Calculated properties

| crystal | case | method | remark | result |
|---|---|---|---|---|
| fluorinated monoclinic HfO$_{2}$($\bar{1}$11) at a coverage of 18.3 F nm⁻² | one impact of a neutral 25 eV Kr atom, perpendicular incidence, path 1.14 Å from F lying 1.0 Å above the top and 1.30 Å from Hf lying 0.5 Å below the top, slab temperature 0 K, at the time of largest force on the projectile | RPBE on r²SCAN geometries | not checked against measurements; one trajectory, not a mean | potential energy V (zero for the slab at rest with the projectile far away) 12.86 eV |
| elemental silicon | substitutional Zn atom paired with the O interstitial (Zn$_{Si}$–O$_{i}$), total magnetization (μB): 0 for q = 0, 1 for q = -1, metastable minimum for q = 0 | hybrid DFT (HSE06) | - | acceptor level (−/0) above E$_{v}$ 0.73 eV; acceptor level (−/0) below E$_{c}$ 0.42 eV |
| hafnium-doped GaAs (F-43m) with a dopant concentration of 6.9×10²⁰ atoms/cm³ (3.12% of the gallium replaced) | neutral dopants on a regular lattice, r2SCAN cell of the dopant-free crystal, SOC off | LAK on r²SCAN geometries | not checked against measurements | doping-induced valence band edge shift (aligned at the host cores) -0.104 eV; unfolded spectral weight of the valence band maximum 95 %; proportion of the VBM wavefunction residing on Hf 2.9 %; difference in valence band edge energy between spin channels (minority minus majority) 0.007 eV; shift of the conduction band minimum on doping, referenced to the host atomic cores 0.026 eV; spectral weight retained by the conduction band edge 89 % |
| amorphous In-Ga-Zn-O (In:Ga:Zn = 2:3:1) | Zn atom (neighbours O at 1.92, 1.95, 2.15 and 2.44 Å; H at 1.65 Å; nearest metal In at 3.03 Å; 1.65 Å from the defect) at interstitial H (charge -1; as H on metal; nearest metals Zn at 1.6 Å, Ga at 1.7 Å, Ga at 3.2 Å, Ga at 3.5 Å and Zn at 3.6 Å) | HSE06 ΔSCF on r²SCAN geometries | not checked against measurements; a learned potential made the glass; usually not the lowest form at this charge; without the cell's charged background, about 0.2 eV higher per unit of positive charge | zinc 2p core-level binding energy minus its mean value in the film without defects -0.33 eV |
| gallium monoarsenide | Si substituting for Ga paired with a Ga vacancy (Si$_{Ga}$–V$_{Ga}$), energetically preferred configuration in each charge state | hybrid DFT (HSE06) | the spin is unsure | V$_{rel}$ (q = 0) -16.1 Å³; min. slope of formation energy vs. (001) biaxial tensile strain across orientational variants of the defect, charge 0 48 meV/%; upper bound over defect orientations of the formation energy change per unit tensile biaxial strain in the (001) plane, defect charge 0 101 meV/%; dE_f/dε for uniaxial stress ∥ [110] (ε > 0 in tension, q = 0, min. over orientations) -7 meV/%; strain derivative of the defect formation energy for uniaxial stress along [110] (tensile strain positive), charge state 0, maximum over defect orientations 59 meV/% |
| reaction Rh(acac)(cod)* + O* → Rh(cyclo[CH2CH2CHCHCH2CHCHCH])(acac)* + OH* on Rh(111) precovered with 5.1 O per nm² | 1.57 nm² cell, acac: acetylacetonate, cod: 1,5-cyclooctadiene | harmonic transition-state theory on rev-vdW-DF2 | this method missed its lab check on clean surfaces' barriers; may be too fast, as any rise to the separated fragments isn't counted | log10(k$_{f}$/s⁻¹) at 200 °C, per site at unit coverages 0.8; log10(k$_{f}$/s⁻¹) at 300 °C, per site at unit coverages 2.9; log10(k$_{f}$/s⁻¹) at 400 °C, per site at unit coverages 4.4 |
| an extra Pt atom in amorphous TaC | relaxed from the largest voids, mean over sites | DFT (r2SCAN) | a learned potential made the glass | net Bader charge on Pt in the relaxed resting position -0.57 e; Bader volume of Pt at its equilibrium site 18.5 Å³; Pt magmom, relaxed site 0 μB; nearest-neighbor distance of Pt in the relaxed structure 2.14 Å |
| hydroxylated β-Ga$_{2}$O$_{3}$(010) with 5.8 terminal and 5.8 bridging OH/nm² | reaction OH* + N2H4 → NHNH2* + H2O (surface group's replacement), 1.37 nm² simulation cell | r²SCAN+rVV10 | not checked against measurements; the barrier may be largely the molecule's release from another site; the path ends above the lowest product, and the step's own rise may be far lower | energetic span δE, max(E$_{j}$ − E$_{i}$) with state j after state i, desorption included 2.20 eV |
| O/TiN(111) (1 ML in bulk-continuation N sites, 1/3 of the O present as OH) | N atom (in C11H24HfN3, which has no bond to the surface; bonded to H, 2 C and Hf; donating 2 H bonds to O) of reacted HfCp(NMe2)3 (turned into C11H24HfN3 (with H from the slab, with no bond to the surface)), surface coverage 0.62 nm⁻² | r²SCAN on r²SCAN+rVV10 geometries | an idealized termination; other products may be lower; the hole is probably overscreened in this small cell; a charge-transfer final state, so the main line may lie higher | final-state Bader charge of N, including the core-hole charge -1.26 e; extra electrons in the adsorbate's Bader volumes with the core hole relative to the ground state (overestimate of charge transfer) 0.53 |
| 4H-SiC(0001) with 1 ML of H atop the surface Si atoms | gain peak (mostly the rock of CH3 bonded to N; the 2nd highest in wavenumber of 3 such) in the infrared difference spectrum (after less before, reacting groups only, field normal to the surface, 20 cm-1 line width) of the step Si-H* + Hf(NMe2)4 → Si-Hf(NMe2)3* + HNMe2, slab model with a cell area of 1.0 nm² | r²SCAN+rVV10 | not checked against measurements; the product may have lower forms | IR intensity gain per cell, expressed as a single line of equal peak height 8.7 km/mol |
| a-SiO$_{2}$ (4.1 OH/nm²) | Mo atom (in Cl3Mo; bonded to 3 Cl, and to 2 O of the surface) of the adsorbed product of the step O-H* + O-MoCl4* → (O)2MoCl3* + HCl (earlier: MoCl5 binds at O-H and loses Cl as HCl), surface coverage 0.69 nm⁻² | PBEsol ΔSCF on r²SCAN+rVV10 geometries | not checked against measurements; one small patch, and a learned potential made the glass; the surface is metastable, as it has a lower form; the product may have lower forms; less sure, as electrons probably drifted into a level that the hole pulls down; about the mean of a spin-split line; functionals disagree widely; less sure for a transition metal in a compound | Mo 3d5/2 binding energy shift referenced to Mo bonded to 6 C in gaseous molybdenum hexacarbonyl 3.34 eV |
| Mg-substituted rutile TiO$_{2}$ (8-f.u. supercell, 1 Mg_Ti, 1 oxygen vacancy) | lowest-energy configuration found, (101) film coherently strained to MoO$_{2}$, space group P1, ideal rutile axes | DFT (LDA) | not checked against measurements; for one orientation of the dopants; the film keeps a shear from its dopants' order | a 4.578 Å; lattice constant b 4.815 Å; length of lattice vector c 2.920 Å |